We ran PBEsol on an ultrathin sheet of InSiTe3 (both in-plane lattice constants changed by +3%) and found that its hole eff. mass (directional harmonic avg.) is 0.355 m0, its strain energy per atom is 15.48 meV per atom and its average in-plane stress (tensile positive) is 1.825 N/m.
When YAl2GaN4 in Cmmm, #65 (cell parameters taken from ScAl2GaN4) is calculated with HSE06 (remark: doubtful), the hole eff. mass (directional harmonic avg.) is 0.566 m0.
We ran HSE06 on beta-tungstic oxide in Pbcn, #60 (under 4 GPa) (remark: doubtful: the result may have an error that comes from the set-up or the analysis) and found that its hole eff. mass (directional harmonic avg.) is 1.838 m0.
We ran r2SCAN on Al3GaO4 in C2 (+1% biaxial strain in the (001) plane) and found that its hole eff. mass (directional harmonic avg.) is 1.232 m0, its median energy of optical excitations is 7.327 eV, its strain energy per atom is 2.353 meV per atom and its avg. in-plane stress (+ = tension) is 3.139 GPa.
We ran PBEsol on BAlN2 in Pca2_1, #29 ((001)-plane biaxial strain: +3%, cell clamped out of plane) and found that its hole eff. mass (directional harmonic avg.) is 0.680 m0, its strain energy per atom is 29.34 meV per atom and its avg. in-plane stress (+ = tension) is 18.98 GPa.
We ran r²SCAN+D3(BJ) on C10H6As4Se4 in Fmmm, #69 and found that its hole eff. mass (directional harmonic avg.) is 0.664 m0.
We ran r²SCAN+D3(BJ) on C3H3IO2 in Cmce, #64 (remark: doubtful) and found that its hole eff. mass (directional harmonic avg.) is 3.548 m0.
We ran LDA on LiTiRhGe in F-43m, #216 and found that its hole eff. mass (directional harmonic avg.) is 1.046 m0, its Hill shear modulus is 80.38 GPa, its polycrystalline Young's modulus (Hill) is 208.0 GPa, its single-crystal elastic constant C11 is 226.1 GPa and its single-crystal elastic constant C12 is 138.9 GPa.
We ran r²SCAN+rVV10 on ZrS2 (zirconium disulphide) in P6_3mc, #186 (+1% equibiaxial strain in (0001)) and found that its hole eff. mass (directional harmonic avg.) is 0.863 m0, its strain energy per atom is 2.246 meV per atom and its avg. in-plane stress (+ = tension) is 1.589 GPa.
When RbZnInCl6 in P312 is calculated with optPBE-vdW, the hole eff. mass (directional harmonic avg.) is 3.596 m0, the Hill shear modulus is 7.72 GPa, the polycrystalline Young's modulus (Hill) is 20.55 GPa, the single-crystal elastic constant C11 is 42.87 GPa and the single-crystal elastic constant C12 is 21.50 GPa.
We ran PBEsol on BaAl2Sn2O8 in P-3, #147 (remark: doubtful) and found that its hole eff. mass (directional harmonic avg.) is 7.148 m0.
When BaLiBi in P63/mmc is calculated with PBEsol, the hole eff. mass (directional harmonic avg.) is 0.106 m0.
We ran r²SCAN+D4 on SO3 (sulfuric anhydride) in P2_1/c, #14 ([001]–[010] shear strain: +6.75%) and found that its hole eff. mass (directional harmonic avg.) is 3.705 m0 and its median energy of optical excitations is 11.61 eV.
When C2H6Cd in P2_1/c, #14 is calculated with vdW-DF (remark: doubtful), the hole eff. mass (directional harmonic avg.) is 1.964 m0.
When H4GeNI3 in R3, #146 is calculated with r²SCAN+D3(BJ) (remark: doubtful: it relaxed to a cell whose proportions differ from the given one's by over 8%), the hole eff. mass (directional harmonic avg.) is 0.171 m0 and the median energy of optical excitations is 3.841 eV.
When Cu2MnZrS4 in Fmm2, #42 is calculated with PBEsol, the hole eff. mass (directional harmonic avg.) is 1.004 m0, the Hill shear modulus is 11.79 GPa, the polycrystalline Young's modulus (Hill) is 33.69 GPa, the maximum spin magnetic moment on a single atom is 3.900 μB, the Poisson's ratio νH in the Hill approximation is 0.429 and the longitudinal wave velocity of the polycrystalline aggregate is 4.696 km/s.